First-principles data

PdRb2Se2 [No. 71] was studied in hybrid DFT (HSE06), where its unit-cell parameter a equals 3.804 Å, its lattice constant b equals 7.683 Å, its unit-cell edge length c equals 10.21 Å, its mass density equals 4.844 g/cc, its mean nearest-neighbour distance equals 2.905 Å and its avg. distance from Rb to its 17 NNs equals 3.909 Å. CuGe2Sr [No. 11] was studied in GAM, where its electronic density of states near the Fermi level (within about 0.4 eV) equals 0.368 states/eV per atom. The (11-20) surface of VNiGa [P63/mmc] (8.2 Å film) was studied in WC, where its electronic density of states near the Fermi level (within about 0.2 eV) equals 0.837 states/eV per atom. Within hybrid DFT (HSE06), Ga3TaV4 (010) [No. 71] (10.3 Å film) is found to have an electronic density of states near the Fermi level (within about 0.2 eV) of 0.581 states/eV per atom.